DFT results

Task: estimate the rVV10 result for KSnFI2 (space group P21/m, monoclinic).
Answer: hole mass (harmonic mean over directions) 0.907 m_e, shear modulus (Hill average) 8.23 GPa, Young's modulus (Hill average) 21.22 GPa and Poisson's ratio (Hill average) 0.289

Q: What does r2SCAN give for Nb replacing Zr in ScZrBi intermetallic (space group I4/mmm, tetragonal) (1 in 10)?
A: The density of states within about 0.4 eV of the Fermi level is 0.906 states/eV per atom.

Task: estimate the DD-RSH-CAM result for a neutral vacant O site (site 5 of 5) in Sc2HfSiO7 (space group Cm, monoclinic) (44-atom cell).
Answer: calculated widest gap near the Fermi level 4.077 eV and calculated gap between filled and empty levels 4.071 eV

Task: estimate the r2SCAN result for Sb replacing Bi in Au4In7Bi intermetallic (space group P-43m, cubic) (1 in 4).
Answer: substitution energy -0.09 eV

Task: estimate the PBEsol result for Hf3ZrBi2P2 (space group P3m1).
Answer: bulk modulus 121 GPa

Task: estimate the MACE-MPA-0 (machine-learned potential) result for S replacing As (site 4 of 4) in ordered AlP0.5As0.5 (space group P1, triclinic) (1 in 8).
Answer: substitution energy -0.85 eV

Q: What does r2SCAN give for C substituting for N (site 2 of 4) in Hf5Zr2N7 (space group I4/mmm) (2.86% C)?
A: The lattice constant a is 3.213 Å, the lattice constant c is 31.86 Å, the mean distance from the doped site to its 6 nearest neighbours is 2.248 Å and the change in volume per atom is 0.234 %.

Task: estimate the HSEsol result for WFe2Ni intermetallic (space group I-4m2, tetragonal).
Answer: net moment 0.98 μB per atom

Q: What does r2SCAN give for Co replacing Ru in magnesium ruthenium iron phosphide (MgRuFeP2) (space group I-4m2, tetragonal) (1 in 5)?
A: The lattice constant a is 3.879 Å, the lattice constant c is 9.023 Å, the mean distance from the doped site to its 4 nearest neighbours is 2.185 Å and the change in volume per atom is -1.776 %.

Task: estimate the r2SCAN+rVV10 result for the (001) facet of Rh5NiIn6 intermetallic (space group P2/m, monoclinic) (20.5 Å film).
Answer: surface energy 1.44 J/m²

Q: What does PET-MAD-S 1.6 (machine-learned potential) give for Ca replacing Sr (16-fold site) in Sr3Ag11 intermetallic (space group C2/m, monoclinic) (1 in 6)?
A: The substitution energy is 0.05 eV.

Q: What does LDA give for Nb12Fe2PdRu intermetallic (space group Fm-3, cubic)?
A: The density of states within about 0.4 eV of the Fermi level is 0.892 states/eV per atom.

Measurements on Zn2SnO4 (Fd-3m) find an ionisation energy of 7.94 eV.
Task: estimate the HSE06 result for the (110) facet of zinc orthostannate (space group Cmmm, orthorhombic) (9.6 Å film).
Answer: ionization potential 7.37 eV

Q: What does r2SCAN give for the (10-10) facet of CoAgAl2 intermetallic (space group P-3m1, trigonal) (9.8 Å film)?
A: The density of states within about 0.2 eV of the Fermi level is 0.457 states/eV per atom, the spin polarisation near the Fermi level is -32.51 % and the largest spin moment on one atom is 1.604 μB.

Task: estimate the MACE-MPA-0 (machine-learned potential) result for a neutral vacant Ga site in CaRh3Ga2 intermetallic (space group P6/mmm, hexagonal) (36-atom cell, from the pure elements).
Answer: defect formation energy 2.73 eV

Q: What does PBEsol give for N replacing Se in a sheet of SbSeCl (1 in 10)?
A: The substitution energy is 2.12 eV.